DFT results

CHGNet 0.3.0 (machine-learned potential) gives hexagonal Ti3B2Si (P6_3/mmc) (-1.6% biaxial strain in the (0001) plane) a volume per atom of 12.9 Å3/atom.